| Compound | Space group | System | Method | Result | experiment |
|---|---|---|---|---|---|
| VTi2CN2 | P3m1 | - | r2SCAN | calculated band gap 0.00 eV | - |
| wurtzite Si0.5Ge0.5 | P63mc | biaxially strained by -1.6% in the (0001) plane | PBE | hole mass (harmonic mean over directions) 0.184 m_e | - |
| ZnBeS2 | P-4m2 | - | PET-OMat-S (machine-learned potential) | shear modulus (Hill average) 45.45 GPa; Young's modulus (Hill average) 114.6 GPa; elastic constant C11 146.7 GPa; elastic constant C12 30.16 GPa; elastic constant C13 60.00 GPa; elastic constant C33 125.1 GPa | - |
| wurtzite ZnSe | P63mc | - | GW (G0W0 from PBE) | calculated band gap 2.35 eV | band gap = 2.8 eV (wurtzite, 0 K, direct) |